ωB97X-D3(BJ) predicts that the gas-phase ligand exchange WBr5 + AlI3 → WBr4I + AlBrI2 has a length of the newly formed W–I bond in the first product of 2.56 Å, a W–I Mayer bond order in the first product (new bond) of 1.30, a q$_{Hirshfeld}$(W) in product 1 of 0.35 e, an Al–Br internuclear separation for the new bond in the second-listed product of 2.23 Å, a Mayer's bond order for the new aluminum-bromine bond in the second-listed product of 1.26 and a q(Al) (Hirshfeld, second product) of 0.38 e.